DFT results

We ran HSE06 hybrid DFT on germanium at the aluminum position neighboring hafnium at the aluminum position in alpha-Al₂O₃ (space group R3̄c, no. 167) (remark: some electrons of Ge_Al–Hf_Al(-4) may be the host's own; Ge_Al–Hf_Al(-4) may not be converged; the host may rearrange around Ge_Al–Hf_Al(-4)) and found that its transition level ε(−4/−2) measured from the VBM is 8.09 eV and its transition level ε(−4/−2) measured down from the CBM is 0.02 eV.
When a random solid solution of Ca₀.₂₅Ni₀.₇₅Nb₂O₆ (space group Pbcn, no. 60) is calculated with r²SCAN+U, the volume per atom is 11.6 Å³/atom.
When the Bi₂In₂Sn (113) surface (space group C2/m, no. 12) (top layer SnBi, then In) is calculated with r²SCAN+rVV10, the vertical relaxation of surface tin (negative towards the centre of the slab) is -0.26 Å and the vertical relaxation of surface bismuth (negative towards the centre of the slab) is -0.28 Å.
When the C₃NTa₄ (110) surface (space group Pm3̄m, no. 221) (top layer a half layer of Ta₂C₂, then Ta₂CN) is calculated with r2SCAN meta-GGA, the mean of the two principal surface stresses (tension positive) is 3.3 N/m.
We ran r2SCAN meta-GGA on a single aluminum impurity atom in MnP-type NiSi (remark: it replaces Si) and found that its solution energy E_sol at solute saturation is 0.26 eV and its change in volume on solute incorporation is 1.4 Å³ per solute atom.
We ran r2SCAN meta-GGA on a neutral Sr vacancy in Sr2Pd4CuSb3 (space group P-4m2) (Sr-rich) and found that its unrelaxed formation energy E_f is 3.91 eV and its net moment change is 0.0 μ_B.
We ran r²SCAN with HSE06 band edges on carbon at the oxygen position in Bi₂O₉W₂ (space group Pbcn, no. 60) (8d site (0.25, 0.01, 0.41)) (remark: further charges may be stable) and found that its transition level ε(−2/+4) measured from the VBM is 2.52 eV and its transition level ε(−2/+4) measured down from the CBM is 1.04 eV.
When Ge migration by the vacancy mechanism in SnO2 (space group P42/mnm) (rutile, on Sn's site, paired with a vacancy of Sn, charge -4) is calculated with r2SCAN meta-GGA (remark: r2SCAN's barrier changed by -0.31 eV from the smaller supercell to the larger, so it may not be converged in the cell's size), the migration barrier in all three dimensions is 2.58 eV and the maximum E_saddle among steps that move the dopant is 2.58 eV.